ZrHfCl4 in Pm was studied in PET-OMat-S+D3(BJ) (machine-learned potential), where its highest zone-centre vibration of the computed cell equals 325.4 cm⁻¹ and its energy of mixing from ZrCl2 and HfCl2 in the R3m structure equals 0.258 meV/atom.